DFT results

Q: What does DFT-r2SCAN give for orthorhombic Ba4PBr5 (Immm) (remark: doubtful)?
A: The reciprocal of the direction-averaged inverse hole effective mass is 2.833 m0.

Task: estimate the AK13 result for GeSi4C5 (P3m1).
Answer: reciprocal of the direction-averaged inverse hole effective mass 0.597 m0

Q: What does DFT-r2SCAN give for triclinic RbMgAsBr5Cl (P1) (remark: doubtful)?
A: The reciprocal of the direction-averaged inverse hole effective mass is 5.969 m0.

Q: What does rev-vdW-DF2 give for tetragonal POCl (P4/nmm)?
A: The reciprocal of the direction-averaged inverse hole effective mass is 0.741 m0.